W₃GaC₂ (P6₃/mmc, No. 194) by PBEsol → DOS within ~0.4 eV of EF 0.586 states/eV per atom
TaNbV₂C₃ (R3m, No. 160) by r2SCAN+SOC (remark: doubtful: it includes the strain energy of another functional's geometry) → enthalpy of formation -0.6 eV atom⁻¹
WCo3 (P-6m2) by rVV10 → DOS within ~0.2 eV of EF 1.158 states/eV per atom, average Fermi velocity 2.701 10⁵ m/s, spin polarisation near the Fermi level -30.73 %, largest local spin magnetic moment μ_spin 1.717 μ_B
LaRhSi₂ (Cmcm, No. 63), +2% [010] uniaxial strain by PBEsol → DOS within ~0.2 eV of EF 0.549 states/eV per atom, E_strain 3.485 meV/atom, tension-positive uniaxial stress 2.891 GPa
Cd₅Cu (Cmmm, No. 65) by WC (remark: doubtful: it includes the strain energy of another functional's geometry) → enthalpy of formation 0.1 eV atom⁻¹
cadmium nitride (R3̄c, No. 167) by HSE06 (remark: doubtful: it includes the strain energy of another functional's geometry) → enthalpy of formation 0.6 eV atom⁻¹ [experiment: Cd3N2 (anti-Tl2O3 type, Ia-3): formation enthalpy 0.336 eV/atom]
Ti₂Cr₂CN₃ (Cmm2, No. 35), +1.5% [001] uniaxial strain, lateral dimensions fixed by r2SCAN → mean nearest-neighbour distance 2.067 Å, minimum first-shell coordination distance d_min of Cr 2.027 Å, longest Cr–X distance (X = first-shell neighbor) 2.185 Å
L12 Ni₃Fe (Pm3̄m, No. 221) by r2SCAN → Debye characteristic temperature from elastic data 523.0 K [experiment: Ni3Fe (phase not stated): Debye temperature 400 K (calorimetric, approximate value, specific heat)]
TiNi3Si2 (C2/m) by PET-OMat-S (machine-learned potential) → bulk modulus B0 172 GPa
Mg₂CoSn (P6₃/mmc, No. 194), biaxially strained by +1% in the (0001) plane by r2SCAN → lattice parameter a 4.434 Å, lattice constant c 8.582 Å, crystallographic density Dx 5.143 g/cc, mean nearest-neighbour distance 2.678 Å, minimum first-shell coordination distance d_min of Mg 2.797 Å, longest Mg–X distance (X = first-shell neighbor) 2.988 Å
Ba₂SnBi₅ (I4mm, No. 107) by HISS → volume 34 Å³/atom
InSb (Cmcm), +1% biaxial strain in the (100) plane by r2SCAN → longest In–X distance (X = first-shell neighbor) 4.004 Å, (100) out-of-plane strain -0.475 %